crystal & symmetry & system & theory & result \\
\hline
Ba2ZnGa & Imm2 & - & PET-OMat-S (machine-learned potential) & shear modulus (Hill average) 11.78 GPa; Young's modulus (Hill average) 30.18 GPa; Poisson's ratio (Hill average) 0.280; longitudinal speed of sound in a polycrystal 2.718 km/s; transverse speed of sound in a polycrystal 1.502 km/s; elastic Debye temperature 156.0 K \\
Ti8Mn3Ag & P4/mmm & - & PET-OMat-S (machine-learned potential) & shear modulus (Hill average) 36.43 GPa; Young's modulus (Hill average) 99.72 GPa; elastic constant C11 239.5 GPa; elastic constant C12 74.80 GPa; elastic constant C13 87.08 GPa; elastic constant C33 172.2 GPa \\
hexagonal CsCuSe & P6$_{3}$/mmc & - & PET-OMAD-S (machine-learned potential) & shear modulus (Hill average) 26.30 GPa; Young's modulus (Hill average) 64.67 GPa; elastic constant C11 89.62 GPa; elastic constant C12 27.69 GPa; elastic constant C13 17.54 GPa; elastic constant C33 61.90 GPa \\
trigonal In$_{2}$Al$_{4}$As$_{5}$Sb & P3m1 & - & MACE-MPA-0+D3(BJ) (machine-learned potential) & shear modulus (Hill average) 27.70 GPa; Young's modulus (Hill average) 73.17 GPa; elastic constant C11 106.5 GPa; elastic constant C12 54.37 GPa; elastic constant C13 39.99 GPa; elastic constant C33 131.9 GPa \\
monoclinic ZnIn$_{2}$SnN$_{4}$ & Pm & with the lattice vectors of ZnGa$_{2}$SnN$_{4}$ & DFT (r2SCAN) & shear modulus (Hill average) 41.11 GPa; Young's modulus (Hill average) 117.5 GPa; Poisson's ratio (Hill average) 0.428; longitudinal speed of sound in a polycrystal 6.468 km/s; transverse speed of sound in a polycrystal 2.288 km/s \\
triclinic Al$_{2}$TeSe$_{2}$ & P1 & - & PET-OMat-S (machine-learned potential) & shear modulus (Hill average) 17.38 GPa; Young's modulus (Hill average) 41.89 GPa; Poisson's ratio (Hill average) 0.205; longitudinal speed of sound in a polycrystal 3.445 km/s; transverse speed of sound in a polycrystal 2.098 km/s; elastic Debye temperature 225.7 K \\
monoclinic SnTeS$_{4}$ & P2/m & - & PET-OMAD-S+D3(BJ) (machine-learned potential) & shear modulus (Hill average) 23.11 GPa; Young's modulus (Hill average) 57.95 GPa; Poisson's ratio (Hill average) 0.254 \\
trigonal ZnZrF$_{6}$ & P$\bar{3}$1c & with the lattice vectors of ZnTiF$_{6}$ & SevenNet-0 (machine-learned potential) & shear modulus (Hill average) 23.79 GPa; Young's modulus (Hill average) 60.36 GPa; elastic constant C11 61.29 GPa; elastic constant C12 25.97 GPa; elastic constant C13 34.94 GPa; elastic constant C33 86.30 GPa \\
tetragonal ZrRu$_{5}$Si$_{4}$ & P4/mmm & - & MACE-MPA-0 (machine-learned potential) & shear modulus (Hill average) 92.23 GPa; Young's modulus (Hill average) 247.1 GPa; elastic constant C11 468.1 GPa; elastic constant C12 139.1 GPa; elastic constant C13 165.9 GPa; elastic constant C33 430.1 GPa \\
tetragonal Zr$_{2}$PdAu$_{3}$ & P4mm & - & MACE-MPA-0 (machine-learned potential) & shear modulus (Hill average) 46.23 GPa; Young's modulus (Hill average) 125.7 GPa; elastic constant C11 161.2 GPa; elastic constant C12 142.8 GPa; elastic constant C13 114.4 GPa; elastic constant C33 313.9 GPa \\
tetragonal Hf$_{2}$MnIr$_{2}$NiAl$_{2}$ & P$\bar{4}$m2 & - & PET-OMat-S (machine-learned potential) & shear modulus (Hill average) 72.07 GPa; Young's modulus (Hill average) 191.1 GPa; elastic constant C11 287.7 GPa; elastic constant C12 118.3 GPa; elastic constant C13 143.6 GPa; elastic constant C33 260.8 GPa \\
monoclinic Ca$_{2}$CrTaO$_{6}$ & C2/m & - & MACE-MPA-0+D3(BJ) (machine-learned potential) & shear modulus (Hill average) 86.01 GPa; Young's modulus (Hill average) 221.9 GPa; Poisson's ratio (Hill average) 0.290; longitudinal speed of sound in a polycrystal 7.116 km/s; transverse speed of sound in a polycrystal 3.869 km/s; elastic Debye temperature 564.1 K \\
Hf5Ru3 & P4/mmm & - & PET-OMAD-S (machine-learned potential) & shear modulus (Hill average) 77.09 GPa; Young's modulus (Hill average) 197.8 GPa; elastic constant C11 308.3 GPa; elastic constant C12 75.55 GPa; elastic constant C13 96.07 GPa; elastic constant C33 221.8 GPa \\
ScPb2TaO6 & P21/c & - & DFT-PBEsol & shear modulus (Hill average) 67.86 GPa; Young's modulus (Hill average) 179.5 GPa; energy relative to the Fm-3m structure -21.00 meV/atom; Poisson's ratio (Hill average) 0.323; longitudinal speed of sound in a polycrystal 5.287 km/s \\
rhombohedral GaB$_{4}$As$_{3}$P$_{2}$ & R3m & - & PET-OMat-S (machine-learned potential) & shear modulus (Hill average) 71.88 GPa; Young's modulus (Hill average) 178.3 GPa; elastic constant C11 211.3 GPa; elastic constant C12 35.89 GPa; elastic constant C13 79.85 GPa; elastic constant C33 226.3 GPa \\
Ag2Au5 & R-3m & - & PET-OMat-S (machine-learned potential) & shear modulus (Hill average) 12.29 GPa; Young's modulus (Hill average) 35.65 GPa; Poisson's ratio (Hill average) 0.450; longitudinal speed of sound in a polycrystal 2.918 km/s; transverse speed of sound in a polycrystal 0.878 km/s; elastic Debye temperature 114.0 K \\